First-principles data

r2SCAN+U+rVV10 run on Ca2PbFeCl8 (P2/m) finished: separation of the two highest valence bands in the VBM spin channel = 0.35 eV
r²SCAN run on Cu5O12P2 (#2) finished: separation of the two highest valence bands in the VBM spin channel = 0.12 eV
r²SCAN run on CoZnSr2O2S2 (#156) finished: separation of the two highest valence bands in the VBM spin channel = 0.00 eV
r2SCAN+U run on NbGaMnO6 (#102) finished: separation of the two highest valence bands in the VBM spin channel = 0.35 eV
r²SCAN run on RuSr2O5 (#62) finished: separation of the two highest valence bands in the VBM spin channel = 0.00 eV
r²SCAN run on TcRb2F6 (#164) finished: separation of the two highest valence bands in the VBM spin channel = 0.00 eV
r2SCAN+U run on CrBePbF6 (#1) finished: separation of the two highest valence bands in the VBM spin channel = 0.64 eV
r²SCAN run on Fe2Ca2LiN3 (#15) finished: separation of the two highest valence bands in the VBM spin channel = 0.73 eV